Computed values

reaction Rh(EtCp)(cod)* → Rh(EtCp)* + cod* on Rh(211), cod: 1,5-cyclooctadiene by harmonic transition-state theory on rev-vdW-DF2 (remark: this method missed its lab check on barriers; an adsorbate's ring lies on the surface, and has nearly left its metal; the barrier may be far too high, as the path may not begin at the reactant's lowest pose; DFT didn't follow the whole path) → 200 °C forward rate constant, log10(k/s⁻¹) 8.1, 300 °C forward rate constant, log10(k/s⁻¹) 8.8, 400 °C forward rate constant, log10(k/s⁻¹) 9.4, common logarithm of the rate constant of the back reaction in s⁻¹ per site, at 300 °C and unit coverages -5.5
baddeleyite (ZrO2), Al–vacancy complex (Al_Zr–V_O), charge 0, spin 1/2, on the O site with 3 Zr at a mean 2.09 Å, about C1 symmetry, nucleus: Zr with 7 O at 2.07 to 2.29 Å, 3.4 Å from the atom with the most spin by HSE06 (remark: hardly checked against measurements for such a metal; much of the isotropic part may be the PAW potential's error; the isotropic part is numerically unsure by about 3 MHz; the orbital term is left out, and may be large; the isotropic part lacks core polarization) → smallest-magnitude principal value of the ⁹¹Zr hyperfine tensor -9.33 MHz, zirconium-91 principal hyperfine coupling (intermediate in magnitude) -10.3 MHz, A(⁹¹Zr) principal value (largest in magnitude) -11.1 MHz
reaction H2* → 2 H* on Si-terminated MnP-type RhSi(011) (axes b < a < c) precovered with 12.6 Si per nm², simulation cell of 1.58 nm² in the surface plane by optB88-vdW//rev-vdW-DF2 (remark: the same calculation in rev-vdW-DF2 missed its lab check on clean surfaces' barriers; the search may have missed a lower arrangement of the layer) → energy barrier for the surface reaction from the adsorbed initial state 0.69 eV, activation barrier for the back reaction starting from separately adsorbed products 1.31 eV, transition-state energy referenced to the vapour-phase reactant 0.60 eV, coverage-induced shift of the transition-state energy from its clean-surface value, both relative to the gas phase 0.35 eV
reaction Al(N(CH3)2)* → Al* + N(CH3)2* on Al/Rh-terminated RhAl(110) precovered with 5.9 P per nm², simulation cell of 1.01 nm² in the surface plane by optB88-vdW//rev-vdW-DF2 (remark: the same calculation in rev-vdW-DF2 missed its lab check on clean surfaces' barriers; the surface itself rearranges; the barrier may be too high, as the path starts above the reactants' lowest state) → energy barrier for the surface reaction from the adsorbed initial state 1.48 eV, activation barrier for the back reaction starting from separately adsorbed products 0.44 eV
N(CH3)2* release from Mo((CH3)3CN)2(N(CH3)2)2* to form Mo((CH3)3CN)2(N(CH3)2)* on Mo(110) bearing a coadsorbed Al layer of 14.3 atoms per nm², simulation cell of 1.75 nm² in the surface plane by r²SCAN+rVV10//rev-vdW-DF2 (remark: the same calculation in rev-vdW-DF2 missed its lab check on clean surfaces' barriers) → energy barrier for the surface reaction from the adsorbed initial state 0.18 eV, transition-state energy referenced to the vapour-phase reactant -2.37 eV, coverage-induced shift of the transition-state energy from its clean-surface value, both relative to the gas phase 2.17 eV
W(110), with half a layer of O in threefold hollows (2×1), after adsorbing 3.5 Cl per nm², 1.13 nm² cell by r²SCAN+rVV10 → avg. Bader partial charge, added Cl on 3 W -0.54 e, d(Cl-W), mean for added Cl bonded to 3 W 2.576 Å
surface step Zn(C2H5)(acac)* → Zn(C2H5)* + acac* on the Co(0001) surface, acac: acetylacetonate by r²SCAN+rVV10//rev-vdW-DF2 (remark: this method puts whole depositions too far uphill; a bond is so stretched that an adsorbate may be little more than its pieces) → reaction energy with each species adsorbed separately -0.67 eV
Be-substituted GaAlAs2 (P-4m2, 6.25% of Ga atoms replaced, dopant density 6.8×10²⁰ cm⁻³), long-range-ordered alloy, regularly spaced neutral dopants, constrained to the pristine r2SCAN cell, no SO coupling by r²SCAN (remark: not checked against measurements) → theoretical band gap Eg of the undoped host 1.448 eV
MoF6(ads) → MoF5(ads) + F(ads) on MoSi2(112) (tetragonal, Si termination, Mo precoverage 19.4 nm⁻²), simulation cell of 1.24 nm² in the surface plane by rev-vdW-DF2 (remark: this method missed its lab check on clean surfaces' barriers; further bonds break past the saddle) → transition-state energy referenced to the vapour-phase reactant -5.41 eV
zinc-blende SiGe, B–vacancy complex (B_Ge–V_Ge), ordered alloy, total magnetic moment 1 μB for q = 0 and 0 μB for q = -1 by HSE06 (remark: the same atoms are lower as another defect; the spin is unsure) → ΔQ (0/-1) 5.15 amu^½ Å, max. atomic displacement, 0/-1 0.51 Å
Ge4SeS3 (P-1), Er on Ge's site, an ordered alloy, on the 2i site with 3 S neighbours at a mean 2.44 Å by r²SCAN+rVV10 with HSE06 band edges + a hydrogenic model with r²SCAN's band mass (remark: this method missed its lab check; 4f levels left out) → (+/0) defect level above the top of the valence band 1.59 eV, (+/0) defect level below the bottom of the conduction band 0.03 eV
isolated Nb adatom on the bare RuAl(110) surface by r²SCAN+rVV10 (remark: this method missed its lab check on barriers; the program warned about an electronic state; the slab's magnetism may be an artefact) → hopping diffusion barrier E_hop along the lowest-barrier direction 1.394 eV
reaction SiO* → O* + Si* on Si-terminated Mo3Si(110) precovered with 17.7 Si per nm², simulation cell of 1.35 nm² in the surface plane by RPBE//rev-vdW-DF2 (remark: not checked against measurements; the surface itself rearranges; the search may have missed a lower arrangement of the layer) → reaction energy with each species adsorbed separately -0.23 eV
h-BN-like AlN with 6.25% Hf and 2.08% compensating vacancies on the cation sublattice, constrained to be planar, -3% biaxial strain relative to the wurtzite phase's (0001) plane, one Al44Hf3N48 SQS cell by PBEsol (remark: not checked against measurements) → relative energy with respect to the wurtzite film 541.6 meV per formula unit
a-GaZnO (Ga:Zn = 2:1), Ga atom (with a share of the trapped electrons; neighbours O at 1.86, 1.87 and 2.05 Å; nearest metal Zn at 2.40 Å; 2.12 Å from the defect) at an O vacancy with one H 2.5 Å away (charge -1; as H on metal; the missing O was bonded to 2 Ga and 2 Zn; the metals nearest to the vacant site are Zn at 1.6 Å, Ga at 2.1 Å, Ga at 2.2 Å, Zn at 2.4 Å and Ga at 3.6 Å) by r²SCAN ΔSCF (remark: not checked against measurements; a learned potential made the glass; metals trap two of the electrons; without the cell's charged background, about 0.2 eV higher per unit of positive charge) → ΔEB(Ga 2p) with respect to the pristine-film Ga average -0.95 eV
aqueous-phase scission of the silicon–nitrogen bond in Si(CH3)(OH)2-NHSiH3 (a molecular model for SiCN) by the H2PO4⁻ ion, 3 extra explicit H2O, [etchant] = 1 M, associative pathway by PBE0-D3(BJ)/SMD//B3LYP-D4 (remark: this method missed its lab check) → ΔG(separated reactants → reactant complex) at 25 °C 4.9 kJ mol⁻¹, G_rel of the 1st TS (forming Si–O bond, 25 °C, zero at separated reactants) 64.6 kJ mol⁻¹, Gibbs energy of the addition intermediate at 25 °C measured from the isolated reactants 21.2 kJ mol⁻¹, ΔG_TS2 relative to the free reactants (Si-N breaking, T = 25 °C) 23.6 kJ mol⁻¹, ΔG of the product complex vs. separated reactants (25 °C) -20.1 kJ mol⁻¹